Cs2ScInBr6 (R-3, No. 148) | HSE | calculated Eg^dir: 3.323 eV
Nb3VO10 (Pm, No. 6) | MACE-MPA-0+D3(BJ) (machine-learned potential) | maximum zone-centre vibrational frequency of the computational cell: 914.2 1/cm
Cu2SbPS8 (C2) | evGW0@r2SCAN | calculated bandgap energy: 2.1 eV
CaCsSCl (R3m, No. 160), lattice fixed to that of CaTlSCl | r2SCAN+rVV10 (remark: without LO-TO splitting) | highest phonon wavenumber at q = 0 (without LO–TO splitting): 292 1/cm
NaPS2 (C2/c, No. 15) | GGA-PBEsol | mean bond length between the P site and its 2 nearest neighbours: 2.129 Å
BaInGeH (P3m1, No. 156) | r²SCAN | wavenumber of the lowest-lying optical phonon at the Brillouin zone centre (negative if imaginary): 88.22 1/cm
Mg2GeSiN4 (I-4, No. 82) | HSE06+BSE | index of refraction at 589 nm (excitons included): 2.243
Zr2Ti2PbAs (I4mm), on the lattice of Zr2Ti2PbSb | PBEsol+DMFT | largest screened d-shell local moment in the paramagnetic phase: 0.388 μ_B | maximum equal-time d-shell moment: 1.690 μ_B | quasiparticle mass enhancement 1/Z: 1.306
Ga3AlAs4 (Pm, No. 6) | DFT-LDA (remark: doubtful: it includes the strain energy of another functional's geometry) | formation energy from the elements: -0.3 eV atom⁻¹
Na2LaSbTe4 (P2/m, No. 10) | PET-OMat-S (machine-learned potential) (remark: without LO-TO splitting) | highest phonon wavenumber at q = 0 (without LO–TO splitting): 155 1/cm
NaGaVO4 (I-4, No. 82) | MACE-MPA-0 (machine-learned potential) | Hill-averaged shear modulus GH: 18.17 GPa | polycrystalline Young's modulus (Hill): 47.84 GPa | single-crystal elastic constant C11: 66.50 GPa | single-crystal elastic constant C12: 29.24 GPa | single-crystal elastic constant C13: 36.23 GPa | single-crystal elastic constant C33: 54.69 GPa
Zn2PBr (I-42d) | PET-OMat-S (machine-learned potential) | single-crystal elastic constant C44: 17.21 GPa | Poisson's ratio (Hill): 0.319 | longitudinal sound velocity vl (polycrystalline): 3.793 km s⁻¹ | S-wave velocity of the polycrystalline material: 1.956 km s⁻¹ | Debye temperature ΘD from the average sound velocity: 224.8 K
PbZn2HgSe2Te2 (Cm, No. 8) | GGA-PBEsol | mean atomic volume: 29 A^3/atom
Ba2PbSnSe3S (Pm), +2% uniaxial strain along [001] | GGA-PBEsol | average lateral strain: -0.699 %
V3PtS3Se5 (P3m1, No. 156), lattice fixed to that of Sn3PtS3Se5 | HSE | calculated bandgap energy: 0.0 eV
B2 cobalt aluminide, +3.6% [110]/[001] shear strain | TM | density of states within about 0.2 eV of the Fermi energy: 0.423 states/eV per atom | average Fermi velocity: 3.057 10⁵ m/s | strain energy: 7.335 meV atom⁻¹ | stress in shear: 5.934 GPa
cristobalite-type germania (P4_12_12, No. 92) | AM05 | calculated Eg^dir: 3.528 eV [expt.: GeO2 (rutile, P42/mnm): band gap = 4.6 eV]
PbGe (P6_3mc, No. 186) | BLYP | density of states within about 0.2 eV of the Fermi energy: 0.143 states/eV per atom
Mg2GaSi (Amm2, No. 38) | GGA-PBEsol (remark: without LO-TO splitting) | highest phonon wavenumber at q = 0 (without LO–TO splitting): 336 1/cm
CaPtGa6 (P4/mmm, No. 123) | optB86b-vdW | calculated bandgap energy: 0.0 eV
Ti2Cd (I4/mmm, No. 139) | SCAN | density of states within about 0.2 eV of the Fermi energy: 0.570 states/eV per atom | average Fermi velocity: 2.920 10⁵ m/s
MnPt5 (Cmmm, No. 65), (010) plane strained biaxially by -2% | PBEsol+DMFT | largest screened d-shell local moment in the paramagnetic phase: 3.994 μ_B | maximum equal-time d-shell moment: 4.097 μ_B
Co6N (P-31m) | r2SCAN-L | mean atomic volume: 10 A^3/atom
BaLa2O4 (Cmcm, No. 63) | AM05 | calculated Eg^dir: 2.696 eV